At the PW91 level, a (0001)-oriented surface of C40 TaSi2 (P6422) (6.6 Å film) shows a work function of 4.07 eV. Experimentally, TaSi2 (P6222) has a work function of 4.71 eV (298 K).
At the GGA-PBEsol level, a (010)-oriented surface of Ba3Al2Si2 (Immm) (12.5 Å film) shows a work function of 3.08 eV.
According to r²SCAN+rVV10, a sheet of TiSnSe2Te2 (Pm) (1 layer) (remark: doubtful) has a work function of 5.50 eV.
According to DFT-LDA, a (100)-oriented surface of NbWSi4 (C2/m) (16.0 Å film) has a work function of 4.44 eV.
At the GGA-PBE level, a (110) film of Sn (about 10 Å thick, with Si for the outermost Sn) shows a work function of 4.78 eV.
At the GGA-PBEsol level, a (100)-oriented surface of NbW (Cmmm) (9.6 Å film) shows a work function of 3.97 eV.
At the DFT-LDA level, a (001)-oriented surface of Na2CuInP2 (P-4m2) (21.3 Å film) shows a work function of 2.51 eV.
At the GGA-PBE level, a (100) film of TaWGe2Si2 (about 8 Å thick (on the ordered crystal's own axes), with C for the outermost Ge) shows a work function of 4.51 eV.
At the GGA-PBEsol level, a (110)-oriented surface of β-brass (CuZn) (Pm-3m) (6.2 Å film) shows a work function of 4.68 eV.
According to DFT-LDA, a thin (0001)-oriented layer of Sb (about 15 Å thick) has a work function of 4.56 eV.
According to PBE+D3(BJ), a 2D slab of CuSn3O4 (remark: doubtful) has a work function of 4.37 eV.
According to GGA-PBEsol, the (110) surface of β-tin Si (I41/amd) (6.7 Å film) has a work function of 4.90 eV. In the lab, Si (Fd-3m) shows a work function of 4.7 eV (single crystal, (110) face, clean reconstructed surface).
At the PBE+D3 level, neutral V_Ba in a sheet of BaSnF4 (24-atom cell) (remark: doubtful) shows a work function of 5.32 eV.
At the DFT-LDA level, the (100) surface of RhNiAs (P4/nmm) (5.3 Å film) shows a work function of 4.92 eV.
According to GGA-PBEsol, a (001)-oriented surface of Ta2HfSi6 (C222) (6.6 Å film) has a work function of 4.19 eV.
At the r²SCAN+rVV10 level, a (100)-oriented surface of TiPdSi2 (Pmn21) (7.8 Å film) shows a work function of 4.53 eV.
At the r²SCAN+rVV10 level, a sheet of SbAsP2 (P1) (4 layers) (remark: doubtful) shows a work function of 3.81 eV.
According to PBE+D3(BJ), a 2D slab of Janus PtSSe (4 layers) (remark: doubtful) has a work function of 5.62 eV.
At the r²SCAN+D3(BJ) level, a 2D slab of PdTaNbS6 (Cm) (1 layer) shows a work function of 5.68 eV.
At the GGA-PBE level, a (010)-oriented surface of WP2 (Cmc21) (16.6 Å film) shows a work function of 5.07 eV.
At the r²SCAN level, the (11-20) surface of HfWN2 (P-6m2) (8.8 Å film) shows a work function of 4.34 eV.
According to GGA-PBEsol, the (11-20) surface of TiS (P-6m2) (11.3 Å film) has a work function of 3.61 eV.
According to GGA-PBEsol, a (11-20)-oriented surface of CuCrSe2 (R3m) (3.7 Å film) has a work function of 4.83 eV.
At the r²SCAN level, a (11-20)-oriented surface of SnPb3C2Ge2 (P3m1) (10.3 Å film) shows a work function of 4.40 eV.
At the GGA-PBEsol level, the (11-20) surface of hcp Al (P63/mmc) (4.3 Å film) shows a work function of 4.20 eV. Experiment gives Al (Fm-3m) a work function of 4.25 eV (clean surface in vacuum).
At the GGA-PBE level, a 2D slab of ScNbPS2 (R3m) (3 layers) (remark: doubtful) shows a work function of 6.40 eV.
At the rev-vdW-DF2 level, the (001) surface of HfTa2C3 (I4/mmm) (13.5 Å film) shows a work function of 3.88 eV.
At the GGA-PBEsol level, the (10-10) surface of AuCuSn2 (P-3m1) (14.7 Å film) shows a work function of 4.33 eV.
At the GGA-PBEsol level, Zn_Ga in a sheet of InGa2Al3Te6 (1 in 6) (remark: doubtful) shows a work function of 4.71 eV.
At the DFT-LDA level, a 2D slab of Pb3SiC2 (P3m1) (2 layers) (remark: doubtful) shows a work function of 4.81 eV.
At the GGA-PBE level, a (11-20)-oriented surface of CoFe (P-6m2) (3.6 Å film) shows a work function of 3.29 eV.
According to r²SCAN, a (101)-oriented surface of CuO (P42/mmc) (5.1 Å film) has a work function of 5.77 eV. Experiment gives CuO (tenorite, C2/c) a work function of 5.3 eV.